Within DFT (r2SCAN), Pb2SnSe2Te (P-3m1, #164) (remark: without LO-TO splitting) is found to have an ω_max(Γ) of 141 1/cm.

Within PET-OMat-S (machine-learned potential), Al5PAs3Sb (R3m, #160) (remark: without LO-TO splitting) is found to have an ω_max(Γ) of 424 1/cm.